Computed values

When cubic NaCl(100)/defect chalcopyrite ZnIn2Te4(100) is calculated with r2SCAN+rVV10 with HSE06 band edges, the Ev(NaCl) - Ev(ZnIn2Te4) is -1.85 eV and the Ec(NaCl) - Ec(ZnIn2Te4) is 3.39 eV.

When cubic SrF2(111)/SnSe(100) (Pnma) is calculated with r2SCAN+rVV10 with HSE06 band edges, the Ev(SrF2) - Ev(SnSe) is -4.94 eV and the Ec(SrF2) - Ec(SnSe) is 3.15 eV.

When cubic LiBr(110)/tetragonal Cu2ZnGeS4(110), coincidence cell 2 is calculated with r2SCAN+rVV10 with HSE06 band edges, the Ev(LiBr) - Ev(Cu2ZnGeS4) is -1.13 eV and the Ec(LiBr) - Ec(Cu2ZnGeS4) is 3.35 eV.

We ran r2SCAN+rVV10 with HSE06 band edges on tetragonal AlGaAs2(001) [zincblende (100)]/B3 BeTe(100), coincidence cell 2 and found that its Ev(AlGaAs2) - Ev(BeTe) is 0.394 eV and its Ec(AlGaAs2) - Ec(BeTe) is -0.240 eV.

When Cmcm InI(111) on I-42d CuGaSe2(110) is calculated with r2SCAN+rVV10 with HSE06 band edges, the Ev(InI) - Ev(CuGaSe2) is 0.226 eV and the Ec(InI) - Ec(CuGaSe2) is 0.278 eV.

When TiO2(101) (I41/amd)/rhombohedral MgB9N(10-11) is calculated with r2SCAN+rVV10 with HSE06 band edges, the Ev(TiO2) - Ev(MgB9N) is -2.06 eV and the Ec(TiO2) - Ec(MgB9N) is -0.818 eV.

We ran r2SCAN+rVV10 with HSE06 band edges on tetragonal BiOCl(001)/trigonal Sm2O2S(0001), coincidence cell 2 (remark: 4f levels left out) and found that its Ev(BiOCl) - Ev(Sm2O2S) is -2.45 eV and its Ec(BiOCl) - Ec(Sm2O2S) is -3.02 eV.

We ran r2SCAN+rVV10 with HSE06 band edges on orthorhombic perovskite NaMgF3(010)/hexagonal ZnO(11-20) and found that its Ev(NaMgF3) - Ev(ZnO) is -3.52 eV and its Ec(NaMgF3) - Ec(ZnO) is 3.57 eV.

When trigonal SnS2(0001)/hexagonal MgTe(10-10) is calculated with r2SCAN+rVV10 with HSE06 band edges, the Ev(SnS2) - Ev(MgTe) is -1.43 eV and the Ec(SnS2) - Ec(MgTe) is -2.26 eV.

We ran r2SCAN+rVV10 with HSE06 band edges on trigonal SnS2(0001)/rhombohedral Bi2Te2S(0001) and found that its Ev(SnS2) - Ev(Bi2Te2S) is -1.89 eV and its Ec(SnS2) - Ec(Bi2Te2S) is 0.163 eV.

We ran r2SCAN+rVV10 with HSE06 band edges on P-3m1 MgBr2(0001) on Pnma SnSe(100) and found that its Ev(MgBr2) - Ev(SnSe) is -3.25 eV and its Ec(MgBr2) - Ec(SnSe) is 1.23 eV.

When tetragonal SnF4(001)/orthorhombic CsPbBr3(010) is calculated with r2SCAN+rVV10 with HSE06 band edges, the Ev(SnF4) - Ev(CsPbBr3) is -5.53 eV and the Ec(SnF4) - Ec(CsPbBr3) is -1.65 eV.

We ran r2SCAN+rVV10 with HSE06 band edges on cubic SrF2(111)/cubic CsPbF3(100) and found that its Ev(SrF2) - Ev(CsPbF3) is -4.25 eV and its Ec(SrF2) - Ec(CsPbF3) is 2.06 eV.

We ran r2SCAN+rVV10 with HSE06 band edges on tetragonal WO3(001)/orthorhombic Bi2SiO5(100) and found that its Ev(WO3) - Ev(Bi2SiO5) is -0.110 eV and its Ec(WO3) - Ec(Bi2SiO5) is -2.18 eV.

When orthorhombic antiperovskite Ba3GeO(010)/cubic GaP(100) is calculated with r2SCAN+rVV10 with HSE06 band edges, the Ev(Ba3GeO) - Ev(GaP) is 0.384 eV and the Ec(Ba3GeO) - Ec(GaP) is -1.25 eV.

We ran r2SCAN+rVV10 with HSE06 band edges on cubic ZnSe(110)/cubic ThO2(110) and found that its Ev(ZnSe) - Ev(ThO2) is 2.39 eV and its Ec(ZnSe) - Ec(ThO2) is -1.30 eV.